Simulation summary

Compound & Case & Theory & Remark & Result \\
\hline
a-HfO2 (6.7 OH/nm²) & reaction [C4H9S]* + GaMe3 → Me* + [C4H9S]GaMe2 (GaMe3 = trimethylgallium) at a full inhibitor layer of butanethiol (bound by BuSH + OH* → C4H9S* + H2O; 3.3 per nm²), surface cell area 1.19 nm², p = 10 Pa & transition-state theory on HSE06-D3(BJ)//r2SCAN+rVV10 & not checked against measurements; from a constrained structure, not a true saddle; one patch of a glass that a learned potential made; the products lie above the transition state; with estimated vibrations & common logarithm of the net per-site reaction rate in s⁻¹ at 150 °C, competition from other reactions ignored -6.1; common logarithm of the net per-site reaction rate in s⁻¹ at 250 °C, competition from other reactions ignored -5.5; common logarithm of the net per-site reaction rate in s⁻¹ at 350 °C, competition from other reactions ignored -5.0 \\
a-MoO3 surface (4.1 OH nm⁻²) representing the native oxide of molybdenum & reaction [C2H3O2]* + MoO2Cl2 → Cl* + [C2H3O2]MoO2Cl* at a full inhibitor layer of acetic acid (bound by AcOH + OH* → C2H3O2* + H2O; 4.1 per nm²), surface cell area 1.46 nm², p = 10 Pa & transition-state theory on ωB97M-V//r2SCAN+rVV10 & not checked against measurements; a structure isn't fully relaxed; from a constrained structure, not a true saddle; one patch of a glass that a learned potential made; the reference layer relaxed to a lower form; with estimated vibrations & kB T² d ln k/dT for the reaction from the adsorbed state at 400 °C 0.75 eV; log10 of the forward rate constant from the adsorbed state (s⁻¹) at 400 °C 7.6; common logarithm of the rate coefficient for the reverse process (per second) at 400 °C 5.9; log10(forward TOF / s⁻¹) at 400 °C, without the back reaction -0.9 \\
clean W(110) & reaction Mo(cht)(CO)3 → Mo(cht)(CO)2* + CO* (Mo(cht)(CO)3 = tricarbonyl(cycloheptatriene)molybdenum) at a full inhibitor layer of ethanol (bound by EtOH → C2H5O* + ½ H2; 6.7 per nm²), less one molecule per cell,, surface cell area 1.48 nm², p = 10 Pa & transition-state theory on r2SCAN+rVV10 & not checked against measurements; a higher saddle may lie on the way; a spectator ligand has slipped on or left its metal; from a constrained structure, not a true saddle; the reference layer relaxed to a lower form; with estimated vibrations & log10 of the pre-exponential factor for the reaction from the adsorbed state in s⁻¹ at 250 °C 9.7; log10 of the forward rate constant from the adsorbed state (s⁻¹) at 250 °C -8.7 \\
clean Cu(111) & reaction Ru(PhEt)(Et-chd) → Ru(Et-chd)* + PhEt* (Ru(PhEt)(Et-chd) = (1-ethyl-1,4-cyclohexadiene)(ethylbenzene)ruthenium), surface cell area 1.48 nm², p = 10 Pa & transition-state theory on rev-vdW-DF2//r2SCAN+rVV10 & this method missed its lab check on sticking probabilities; a by-product's leaving isn't counted; the product can fall back, so it assumes a further step that takes 1 s; the saddle may be that of another motion & common logarithm of the net per-site reaction rate in s⁻¹ at 150 °C, competition from other reactions ignored -0.9; common logarithm of the net per-site reaction rate in s⁻¹ at 250 °C, competition from other reactions ignored -1.9; common logarithm of the net per-site reaction rate in s⁻¹ at 350 °C, competition from other reactions ignored -3.5; common logarithm of the net per-site reaction rate in s⁻¹ at 450 °C, competition from other reactions ignored -4.7 \\
bare TiN(100) & reaction Ru(tmm)(CO)3 → Ru(tmm)(CO)2* + CO* (Ru(tmm)(CO)3 = tricarbonyl(trimethylenemethane)ruthenium) at a full inhibitor layer of phenylphosphonic acid (bound by PhPO3H2 → PC6H6O3* + ½ H2; 4.5 per nm²), less one molecule per cell,, 1.78 nm² cell & optB88-vdW//r2SCAN+rVV10 & not checked against measurements & final-state energy with products adsorbed, relative to reactants at infinite separation -0.11 eV \\
clean Co(0001) & reaction Ru(EtCp)(NC4H4) → C11H12NRu* + H* (by C-H scission; Ru(EtCp)(NC4H4) = (ethylcyclopentadienyl)(pyrrolyl)ruthenium), surface cell area 0.84 nm² & r2SCAN+rVV10 & crowded by its periodic images & ZPE(TS) − ZPE(separated reactants) -0.27 eV \\
clean Mo(110) & reaction Al(iBu)3 → Al(iBu)2* + iBu* (Al(iBu)3 = triisobutylaluminium) at a full inhibitor layer of (dimethylamino)trimethylsilane (bound by SiMe3(NMe2) → SiC5H14N* + ½ H2; 2.0 per nm²), less one molecule per cell,, surface cell area 1.54 nm² & optB88-vdW//r2SCAN+rVV10 & not checked against measurements & energy of the transition state with respect to the separated reactants -1.98 eV; ETS − EIS, with the adsorbed state as initial state (IS) 0.14 eV; transition-state destabilization by the inhibitor (positive if raised), inhibited minus uninhibited surface at their respective best sites 0.56 eV; final-state energy with products adsorbed, relative to reactants at infinite separation -2.38 eV \\
non-crystalline Si3N4 with 4.3 surface NH2 and 4.3 surface NH per square nanometer & bis(cyclopentadienyl)nickel adsorbed, surface cell area 1.16 nm², p = 10 Pa & transition-state theory on rev-vdW-DF2//r2SCAN+rVV10 & not checked against measurements; one patch of a glass that a learned potential made; the slab has a lower form & log10(equilibrium coverage) of the molecularly adsorbed species at 250 °C, as a fraction of sites and with reactions neglected -7.3 \\
a-SiO2 (4.1 OH/nm²) & reaction O-H* + Cu(dmap)2 → O-Cu(dmap)* + Hdmap (Cu(dmap)2 = bis(1-dimethylamino-2-propoxo)copper) at a full inhibitor layer of (dimethylamino)trimethylsilane (bound by SiMe3(NMe2) + H* → SiC3H9* + C2H7N; 2.8 per nm²), surface cell area 1.45 nm², p = 10 Pa & transition-state theory on HSE06-D3(BJ)//r2SCAN+rVV10 & not checked against measurements; crowded by its periodic images; one patch of a glass that a learned potential made; the slab has a lower form; with estimated vibrations & kB T² d ln k/dT for the reaction from the adsorbed state at 250 °C 2.00 eV; log10 of the forward rate constant from the adsorbed state (s⁻¹) at 250 °C -9.4 \\
disordered RuO2 layer on Ru(0001), with 3.8 OH per nm² (a model of ruthenium's native oxide) & reaction O-H* + Hf(NMe2)4 → O-Hf(NMe2)3* + HNMe2 (Hf(NMe2)4 = tetrakis(dimethylamido)hafnium) at a full inhibitor layer of pyridine (bound by pyridine → pyridine*; 1.9 per nm²), less one molecule per cell,, 1.57 nm² cell, gas at 10 Pa & transition-state theory on optB88-vdW//r2SCAN+rVV10 & not checked against measurements; from a constrained structure, not a true saddle; its electronic state is in doubt; one patch of a glass that a learned potential made; with estimated vibrations & common logarithm of the net per-site reaction rate in s⁻¹ at 150 °C, competition from other reactions ignored 4.1; common logarithm of the net per-site reaction rate in s⁻¹ at 250 °C, competition from other reactions ignored 4.1; common logarithm of the net per-site reaction rate in s⁻¹ at 350 °C, competition from other reactions ignored 4.0 \\
clean Ru(0001) & reaction C11H19O2* + H2 → Hthd + H* at a full inhibitor layer of 2,2,6,6-tetramethyl-3,5-heptanedione (enol) (bound by Hthd → C11H19O2* + ½ H2; 1.9 per nm²), surface cell area 1.57 nm² & rev-vdW-DF2//r2SCAN+rVV10 & r2SCAN+rVV10 missed its lab check on layers' densities and losses & final-state energy with products adsorbed, relative to reactants at infinite separation -0.74 eV; reaction energy from the separated reactants to the separated products 0.47 eV; E(separated products) − E(separated reactants), with the surface annealed 0.28 eV; by-product desorption energy 1.21 eV \\
wurtzite CoO(0001) with 5.7 bridging OH per nm² (a model of native cobalt oxide) & HfCl4 adsorbed on a full inhibitor layer of acetylacetone (enol) (bound by Hacac + OH* → C5H7O2* + H2O; 2.8 per nm²), less one molecule per cell,, surface cell area 1.40 nm² & r2SCAN+rVV10 & not checked against measurements; includes a rearrangement of the surface & E_ads of the molecule (negative = bound) -3.47 eV \\
bare CoSi2(111), ending in a Si-Co-Si trilayer & reaction MoF6 → MoF5* + F*, 1.10 nm² cell & rev-vdW-DF2//r2SCAN+rVV10 & r2SCAN+rVV10 missed its lab check on barriers; a higher saddle may lie on the way; a lower path may exist; a structure isn't fully relaxed; includes a rearrangement of the surface; other bonds change too; the adsorbed molecule has a nearly broken bond; the saddle covers only part of the step; the saddle may be that of another motion & ETS − EIS, with the adsorbed state as initial state (IS) 0.15 eV \\
bare TaN(100) (cubic, distorted) & reaction hexyne → C6H9* + H* (by C-H scission, on the surface's metal atoms; hexyne = 3-hexyne), surface cell area 1.54 nm², p = 10 Pa & transition-state theory on optB88-vdW//r2SCAN+rVV10 & r2SCAN+rVV10 missed its lab check on sticking probabilities; a structure isn't fully relaxed; its electronic state is in doubt; the ideal slab's distortion is peculiar to this cell & kB T² d ln k/dT for the reaction from the adsorbed state at 250 °C 1.07 eV; log10 of the forward rate constant from the adsorbed state (s⁻¹) at 250 °C 1.6; common logarithm of the rate coefficient for the reverse process (per second) at 250 °C -2.5; log10 of the reactive sticking coefficient at 250 °C 0.0 \\
a-MoO3 (4.1 OH/nm², model of Mo native oxide) vs. a-SiO2 (4.1 OH/nm²) & initial uptake of bis(cyclopentadienyl)ruthenium with no inhibitor, precursor gas at 10 Pa & transition-state theory on optB88-vdW//r2SCAN+rVV10 (no better than guessing on published processes) & r2SCAN+rVV10 missed its lab check on sticking probabilities; first steps on ideal surfaces, not a film's selectivity; one patch of a glass that a learned potential made; the slab has a lower form; this approach missed its lab check on selectivity; uptake on oxidised Mo is rough & orders of magnitude in uptake-rate ratio, oxidized Mo over SiO2, at 250 °C 3.8; orders of magnitude in uptake-rate ratio, oxidized Mo over SiO2, at 350 °C 2.6 \\
clean Rh(111) & reaction MoF6 → MoF5* + F*, surface cell area 0.99 nm², p = 10 Pa & transition-state theory on rev-vdW-DF2//r2SCAN+rVV10 & this method missed its lab check on sticking probabilities; its electronic state is in doubt; r2SCAN+rVV10's magnetism here may be an artefact & kB T² d ln k/dT for the reaction from the adsorbed state at 250 °C 0.41 eV; log10 of the forward rate constant from the adsorbed state (s⁻¹) at 250 °C 7.8; common logarithm of the rate coefficient for the reverse process (per second) at 250 °C 11.1; log10(forward TOF / s⁻¹) at 250 °C, without the back reaction 3.8 \\
bare C54 TiSi2(001) surface & reaction C6H9* + H2 → hexyne + H* at a full inhibitor layer of 3-hexyne (bound by hexyne → C6H9* + H*; 2.6 per nm²), surface cell area 1.57 nm² & RPBE//r2SCAN+rVV10 & r2SCAN+rVV10 missed its lab check on layers' densities and losses; other bonds change too; the slab has a lower form & final-state energy with products adsorbed, relative to reactants at infinite separation -0.17 eV; reaction energy from the separated reactants to the separated products -0.06 eV; by-product desorption energy 0.12 eV \\
hydroxylated monoclinic ZrO2(-111), with 4.5 bridging OH per nm², carrying the product of O-H* + Mo(NMe2)4 → O-Mo(NMe2)3* + HNMe2 & H2 adsorbed, surface cell area 1.33 nm² & ωB97M-V//r2SCAN+rVV10 & not checked against measurements; a bond of the adsorbed molecule is much longer than in the gas; includes a rearrangement of the surface; the precursor's own reaction is doubtful & E_ads of the molecule (negative = bound) 0.02 eV \\
4H-SiC(0001) with 1 ML of H (one atop each surface Si) & reaction Si-H* + HfCp(NMe2)3 → Si-NMe2* + HfH(C5H5)(NMe2)2 (HfCp(NMe2)3 = (cyclopentadienyl)tris(dimethylamido)hafnium), surface cell area 0.98 nm², p = 10 Pa & transition-state theory on ωB97M-V//r2SCAN+rVV10 & r2SCAN+rVV10 missed its lab check on sticking probabilities; on the hexagonally stacked one of this polytype's two terraces; with estimated vibrations & log10 of the forward rate constant from the adsorbed state (s⁻¹) at 250 °C -15.2 \\
bare Si0.5Ge0.5(100) in the p(2×2) buckled-dimer reconstruction & Si3H8 adsorbed, surface cell area 1.22 nm² & rev-vdW-DF2//r2SCAN+rVV10 & not checked against measurements; one random arrangement of the alloy & E_ads of the molecule (negative = bound) -0.71 eV \\
amorphous WO3 with 4.1 OH per nm² (a model of tungsten's native oxide), carrying the product of O-H* + Ru(acac)2(CO)2 → O-Ru(acac)(CO)2* + Hacac & reaction Ru(acac)(CO)2* + H2 → RuH(CO)2* + Hacac, surface cell area 1.46 nm², p = 10 Pa & transition-state theory on r2SCAN+rVV10 & not checked against measurements; a lower path may exist; one patch of a glass that a learned potential made; the precursor's own reaction is doubtful & common logarithm of the net per-site reaction rate in s⁻¹ at 150 °C, competition from other reactions ignored -14.9; common logarithm of the net per-site reaction rate in s⁻¹ at 250 °C, competition from other reactions ignored -11.7; common logarithm of the net per-site reaction rate in s⁻¹ at 350 °C, competition from other reactions ignored -9.5; common logarithm of the net per-site reaction rate in s⁻¹ at 450 °C, competition from other reactions ignored -7.8 \\